Computed values

r2SCAN run on MgTa₃Ru₄ [Pmmm] finished: spontaneous magnetization = 0.009 T, spin polarization of the density of states at the Fermi level = 11 %